DD-PBE0 on HSE06 geometries gives an interstitial Tc atom (Tc_{i}) in diamond cubic silicon (charge -1, spin 1, about Td symmetry, nucleus: Si with 4 Si at 2.36 Å, 6.08 Å from the atom with the most spin, mean of 24 alike) (remark: sensitive to the k-mesh) a site spin magnetisation (Voronoi-cell integration) of 0.005 electrons.
DD-PBE0 on HSE06 geometries gives O on C's site next to a vacancy of Si in 4H-SiC (P63mc) (4H polytype, charge 0, spin 1, on the hexagonal site of C and the quasi-cubic site of Si, about Cs symmetry, nucleus: Si with 4 C at 1.82 to 1.92 Å, 3.67 Å from the atom with the most spin) a site spin magnetisation (Voronoi-cell integration) of 0.002 electrons.